DFT results

non-crystalline Hf₀.₅₆La₀.₄₄O₁.₁₆₆N₀.₄₁ / r²SCAN+rVV10 (remark: a learned potential made the glass) / ρ: 7.904 g/cm³ / Young's modulus (Y): 104 GPa / cation coordination number (mean): 6.07 / mean nearest-neighbour bond distance: 2.292 Å / formation energy: -3.16 eV per atom
non-crystalline B₀.₅₃Si₀.₄₇O₀.₆₉₄N₀.₆₉₄ / r²SCAN+rVV10 (remark: a learned potential made the glass) / ρ: 2.352 g/cm³ / Young's modulus (Y): 113 GPa / cation coordination number (mean): 3.42 / mean nearest-neighbour bond distance: 1.567 Å / formation energy: -1.77 eV per atom
amorphous Si-Zr-O-N (cation ratio Si:Zr = 82:18, N/(N+O) = 0.31) / r²SCAN with HSE06's shift (remark: a learned potential made the glass) / theoretical E_Tauc: 4.00 eV / refractive index at 633 nm: 1.801
non-crystalline 34.2Ta₂O₅–65.8TiO₂ (mol%) / r²SCAN with HSE06's shift (remark: a learned potential made the glass) / theoretical E_Tauc: 4.19 eV / refractive index at 633 nm: 2.244